* NiAs-type TiS, uniaxially strained by -0.5% along [0001]: MS2 density of states within about 0.2 eV of the Fermi level 0.572 states/eV per atom, mean Fermi velocity 2.730 10⁵ m/s
* Li2IrFeO4 (lithium iridium iron oxide) (space group R-3m), under an applied pressure of 1.5 GPa: GGA-PBEsol density of states within about 0.2 eV of the Fermi level 0.671 states/eV per atom, spin polarisation near the Fermi level -17.57 %, largest spin moment on one atom 3.889 μB
* ZrTi3NbN5 (space group I4mm), +3% biaxial strain in the (001) plane: DFT-LDA density of states within about 0.2 eV of the Fermi level 0.477 states/eV per atom
* WRh intermetallic (space group Pm-3m), fixed WMo cell: rev-vdW-DF2 density of states within about 0.2 eV of the Fermi level 1.784 states/eV per atom, mean Fermi velocity 3.827 10⁵ m/s
* InGa2AlSe6 (indium gallium aluminum selenide) (space group R3), uniaxially strained by -3% along [0001], zero transverse strain: DFT-LDA (remark: doubtful: the k-mesh, or the interpolation on it, may be too coarse) density of states within about 0.2 eV of the Fermi level 0.009 states/eV per atom
* MoZrS4 (molybdenum zirconium sulfide), sheet, fixed HfZrS4 cell: revPBE density of states within about 0.2 eV of the Fermi level 0.449 states/eV per atom, spin polarisation near the Fermi level 84.35 %, largest spin moment on one atom 1.488 μB
* Heusler MnCo2Si (space group Fm-3m), on the lattice of MnCo2Ge: LAK density of states within about 0.2 eV of the Fermi level 0.304 states/eV per atom, mean Fermi velocity 5.608 10⁵ m/s, spin polarisation near the Fermi level 71.55 %, largest spin moment on one atom 3.270 μB [observed: unstrained MnCo2Si (L21, Fm-3m): ordered moment = 3.6 μB (for Mn)]
* NiSb2 (space group Pnnm): GGA-PBE density of states within about 0.2 eV of the Fermi level 0.431 states/eV per atom, Drude plasma energy (mean over directions) 5.116 eV, resistivity times mean free path, ρλ (mean over directions) 13.34 10⁻¹⁶ Ω m²